DFT-PBE gives GeZr2O6 (space group P-3m1) (in the HfZr2O6 lattice) a calculated energy band gap of 1.8 eV.
DFT-HSE06 gives SnGeO4 (space group Cmmm) ((010) biaxial strain, ε = +1.5%) a calculated energy band gap of 1.9 eV.